DFT results

CsK₂Sr₂Cl₇ (space group C2/m) by r2SCAN+rVV10 shifted to the HSE06 gap -> photon energy hν at the 1 per micron onset of direct absorption 6.20 eV, computed absorption edge offset above E_g 0.22 eV, photon energy hν at the 10 per micron onset of direct absorption 7.32 eV, absorption coefficient at 589 nm from direct transitions 0.00 per μm, ideal PCE at 0.5 μm absorber thickness (direct transitions only) 0.0 %
KLiBaF₄ (space group Cmcm) by r2SCAN shifted to the HSE06 gap -> photon energy hν at the 1 per micron onset of direct absorption 9.06 eV, computed absorption edge offset above E_g 0.19 eV, photon energy hν at the 10 per micron onset of direct absorption 9.78 eV, absorption coefficient at 589 nm from direct transitions 0.00 per μm, ideal PCE at 0.5 μm absorber thickness (direct transitions only) 0.0 %
gamma0-lithium zinc silicate by r2SCAN shifted to the HSE06 gap -> photon energy hν at the 1 per micron onset of direct absorption 6.22 eV, computed absorption edge offset above E_g 0.38 eV, photon energy hν at the 10 per micron onset of direct absorption 6.83 eV, absorption coefficient at 589 nm from direct transitions 0.00 per μm, ideal PCE at 0.5 μm absorber thickness (direct transitions only) 0.0 %
BiPtSbO₆ (space group P-31c) by r2SCAN shifted to the HSE06 gap -> photon energy hν at the 1 per micron onset of direct absorption 3.01 eV, computed absorption edge offset above E_g 0.18 eV, photon energy hν at the 10 per micron onset of direct absorption 3.61 eV, absorption coefficient at 589 nm from direct transitions 0.00 per μm, ideal PCE at 0.5 μm absorber thickness (direct transitions only) 4.5 %
CsBiSnI6 (space group P312) by r2SCAN+rVV10 shifted to the HSE06 gap -> photon energy hν at the 1 per micron onset of direct absorption 2.88 eV, computed absorption edge offset above E_g 0.13 eV, photon energy hν at the 10 per micron onset of direct absorption 3.68 eV, absorption coefficient at 589 nm from direct transitions 0.00 per μm, ideal PCE at 0.5 μm absorber thickness (direct transitions only) 6.0 %
LiSb3O8 (space group P21/c) by r2SCAN shifted to the HSE06 gap -> photon energy hν at the 1 per micron onset of direct absorption 3.74 eV, computed absorption edge offset above E_g 0.70 eV, photon energy hν at the 10 per micron onset of direct absorption 4.72 eV, absorption coefficient at 589 nm from direct transitions 0.00 per μm, ideal PCE at 0.5 μm absorber thickness (direct transitions only) 0.6 %
Cs₂NbO₄H (space group Cmc2₁) by r2SCAN shifted to the HSE06 gap -> photon energy hν at the 1 per micron onset of direct absorption 6.04 eV, computed absorption edge offset above E_g 0.69 eV, photon energy hν at the 10 per micron onset of direct absorption 6.42 eV, absorption coefficient at 589 nm from direct transitions 0.00 per μm, ideal PCE at 0.5 μm absorber thickness (direct transitions only) 0.0 %
Cu2Mg(PO4)2 (space group C2) by r2SCAN shifted to the HSE06 gap -> photon energy hν at the 1 per micron onset of direct absorption 3.79 eV, computed absorption edge offset above E_g 0.01 eV, photon energy hν at the 10 per micron onset of direct absorption 4.16 eV, absorption coefficient at 589 nm from direct transitions 0.00 per μm, ideal PCE at 0.5 μm absorber thickness (direct transitions only) 0.3 %
C₆H₁₆I₄N₂Pb (space group P2₁/c) by r2SCAN+rVV10 shifted to the HSE06 gap -> photon energy hν at the 1 per micron onset of direct absorption 2.90 eV, computed absorption edge offset above E_g 0.00 eV, photon energy hν at the 10 per micron onset of direct absorption 3.36 eV, absorption coefficient at 589 nm from direct transitions 0.00 per μm, ideal PCE at 0.5 μm absorber thickness (direct transitions only) 5.8 %
TlCo₂PaO₆ (space group Cmcm) by r2SCAN+U shifted to the HSE06 gap -> photon energy hν at the 1 per micron onset of direct absorption 3.34 eV, computed absorption edge offset above E_g 0.02 eV, photon energy hν at the 10 per micron onset of direct absorption 3.58 eV, absorption coefficient at 589 nm from direct transitions 0.00 per μm, ideal PCE at 0.5 μm absorber thickness (direct transitions only) 2.0 %
RbGeSbBr₆ (space group P312) by r2SCAN+rVV10 shifted to the HSE06 gap -> photon energy hν at the 1 per micron onset of direct absorption 3.57 eV, computed absorption edge offset above E_g 0.18 eV, photon energy hν at the 10 per micron onset of direct absorption 3.68 eV, absorption coefficient at 589 nm from direct transitions 0.00 per μm, ideal PCE at 0.5 μm absorber thickness (direct transitions only) 1.0 %
SrAgRhF₆ (space group P312) by r2SCAN shifted to the HSE06 gap -> photon energy hν at the 1 per micron onset of direct absorption 4.34 eV, computed absorption edge offset above E_g 0.06 eV, photon energy hν at the 10 per micron onset of direct absorption 7.81 eV, absorption coefficient at 589 nm from direct transitions 0.00 per μm, ideal PCE at 0.5 μm absorber thickness (direct transitions only) 0.0 %
KZnGaCl4 (space group P21/m) by r2SCAN+rVV10 shifted to the HSE06 gap -> photon energy hν at the 1 per micron onset of direct absorption 5.01 eV, computed absorption edge offset above E_g 0.24 eV, photon energy hν at the 10 per micron onset of direct absorption 5.24 eV, absorption coefficient at 589 nm from direct transitions 0.00 per μm, ideal PCE at 0.5 μm absorber thickness (direct transitions only) 0.0 %
ordered Mg₀.₅Cd₀.₅S (space group Cm) by r2SCAN shifted to the HSE06 gap -> photon energy hν at the 1 per micron onset of direct absorption 3.19 eV, computed absorption edge offset above E_g 0.07 eV, photon energy hν at the 10 per micron onset of direct absorption 4.12 eV, absorption coefficient at 589 nm from direct transitions 0.00 per μm, ideal PCE at 0.5 μm absorber thickness (direct transitions only) 2.9 %
orthorhombic sodium manganese dioxide by r2SCAN+U shifted to the HSE06 gap -> photon energy hν at the 1 per micron onset of direct absorption 4.00 eV, computed absorption edge offset above E_g 0.57 eV, photon energy hν at the 10 per micron onset of direct absorption 5.00 eV, absorption coefficient at 589 nm from direct transitions 0.00 per μm, ideal PCE at 0.5 μm absorber thickness (direct transitions only) 0.4 %
Ga₂Cr₄O₉ (space group P-3c1) by r2SCAN+U shifted to the HSE06 gap -> photon energy hν at the 1 per micron onset of direct absorption 4.35 eV, computed absorption edge offset above E_g 0.01 eV, photon energy hν at the 10 per micron onset of direct absorption 4.79 eV, absorption coefficient at 589 nm from direct transitions 0.00 per μm, ideal PCE at 0.5 μm absorber thickness (direct transitions only) 0.0 %
Bi₆TiO₈(PO₄)₂ (space group C2) by r2SCAN shifted to the HSE06 gap -> photon energy hν at the 1 per micron onset of direct absorption 4.44 eV, computed absorption edge offset above E_g 0.39 eV, photon energy hν at the 10 per micron onset of direct absorption 4.75 eV, absorption coefficient at 589 nm from direct transitions 0.00 per μm, ideal PCE at 0.5 μm absorber thickness (direct transitions only) 0.0 %
NaAcS₂ (space group I4₁/amd) by r2SCAN+rVV10 shifted to the HSE06 gap -> photon energy hν at the 1 per micron onset of direct absorption 3.79 eV, computed absorption edge offset above E_g 0.27 eV, photon energy hν at the 10 per micron onset of direct absorption 4.09 eV, absorption coefficient at 589 nm from direct transitions 0.00 per μm, ideal PCE at 0.5 μm absorber thickness (direct transitions only) 0.4 %
CsAgIn₂Cl₈ (space group R-3) by r2SCAN+rVV10 shifted to the HSE06 gap -> photon energy hν at the 1 per micron onset of direct absorption 4.43 eV, computed absorption edge offset above E_g 0.55 eV, photon energy hν at the 10 per micron onset of direct absorption 4.83 eV, absorption coefficient at 589 nm from direct transitions 0.00 per μm, ideal PCE at 0.5 μm absorber thickness (direct transitions only) 0.0 %
BaTm2CuO5 (space group Pnma) by r2SCAN shifted to the HSE06 gap (remark: 4f levels left out) -> photon energy hν at the 1 per micron onset of direct absorption 3.78 eV, computed absorption edge offset above E_g 0.02 eV, photon energy hν at the 10 per micron onset of direct absorption 3.82 eV, absorption coefficient at 589 nm from direct transitions 0.00 per μm, ideal PCE at 0.5 μm absorber thickness (direct transitions only) 0.3 %
C₆H₁₀O₃ (space group P-1) by r2SCAN+rVV10 shifted to the HSE06 gap -> photon energy hν at the 1 per micron onset of direct absorption 3.90 eV, computed absorption edge offset above E_g 0.16 eV, photon energy hν at the 10 per micron onset of direct absorption 4.03 eV, absorption coefficient at 589 nm from direct transitions 0.00 per μm, ideal PCE at 0.5 μm absorber thickness (direct transitions only) 0.1 %
IrAsCl₂ (space group P3m1) by r2SCAN+rVV10 shifted to the HSE06 gap -> photon energy hν at the 1 per micron onset of direct absorption 3.22 eV, computed absorption edge offset above E_g 0.27 eV, photon energy hν at the 10 per micron onset of direct absorption 3.41 eV, absorption coefficient at 589 nm from direct transitions 0.00 per μm, ideal PCE at 0.5 μm absorber thickness (direct transitions only) 2.4 %
KTlNiF₆ (space group P-31c) by r2SCAN+U shifted to the HSE06 gap -> photon energy hν at the 1 per micron onset of direct absorption 4.40 eV, computed absorption edge offset above E_g 0.42 eV, photon energy hν at the 10 per micron onset of direct absorption 6.07 eV, absorption coefficient at 589 nm from direct transitions 0.00 per μm, ideal PCE at 0.5 μm absorber thickness (direct transitions only) 0.0 %
Ca2Mg5Si8O22F2 (space group C2/m) by r2SCAN shifted to the HSE06 gap -> photon energy hν at the 1 per micron onset of direct absorption 7.37 eV, computed absorption edge offset above E_g 0.32 eV, photon energy hν at the 10 per micron onset of direct absorption 8.72 eV, absorption coefficient at 589 nm from direct transitions 0.00 per μm, ideal PCE at 0.5 μm absorber thickness (direct transitions only) 0.0 %